Simulation summary

1 ML H(fcc)/Ru(0001), Br atom (bonded to Ru of the surface) of reacted Br2 (split into 2 × Br (on Ru)), surface coverage 0.99 nm⁻² by RPBE ΔSCF on r2SCAN+rVV10 geometries (remark: not checked against measurements; other products may be lower) → Br 3d5/2 XPS BE shift (ref. Br bonded to Br in Br$_2$ gas, adsorbate-free surface WF added) -5.37 eV